According to DFT (r2SCAN), the (01-15) surface of ScTaMnCo3 in R3m has a surface energy σ of 2.27 J/m^2.